Simulation summary

non-crystalline HfO2 with 6.7 surface OH groups per square nanometer, reaction Hf(NMe2)4 → HfC8H24N4(H)* (in which the surface's O-H bond parts, with what it took from the surface in brackets; Hf(NMe2)4 = tetrakis(dimethylamido)hafnium) at a full inhibitor layer of isopropanol (bound by iPrOH + OH* → C3H7O* + H2O; 5.0 per nm²), less one molecule per cell,, 1.19 nm² supercell
functional: ωB97M-V//r2SCAN+rVV10
remark: not checked against measurements; one patch of a glass that a learned potential made
ETS relative to the separated reactants: 0.23 eV
activation energy Ea referenced to the adsorbed state: 1.04 eV
reaction energy to the adsorbed products, relative to the separated reactants: 0.06 eV